Computed values

rev-vdW-DF2 gives W(C2H5)F adsorbed on W(110) a d(W–F) in the adsorbate of 1.90 Å.